{"formula": "Np4As3P", "sg": "Im-3m", "xc": "MACE-MPA-0 (machine-learned potential)", "remark": "doubtful: the cell and its end members may not have kept one structure", "enthalpy of mixing ΔH_mix from the Pm-3m end members NpAs and NpP [meV per atom]": 12.51}